Computed values

* Zr2SiGe [Pmn2_1]: DFT (r2SCAN) density ρ 6.454 g/cm³, ⟨d_NN⟩ 2.647 Å, a 3.847 Å, lattice parameter b 7.064 Å, cell length c 5.362 Å, average distance from Si to its 9 nearest neighbors 2.752 Å
* Sr2N2Cl [C2/c]: r2SCAN-L density of states within about 0.2 eV of the Fermi energy 0.437 states/eV per atom
* SnSi5 [P3m1]: MACE-MPA-0 (machine-learned potential) formation energy per atom 0.10 eV per atom
* Fe5In [P-3m1]: PBEsol+DMFT largest screened d-shell local moment in the paramagnetic phase 2.316 μ_B, maximum short-time (τ = 0) d-shell moment 2.617 μ_B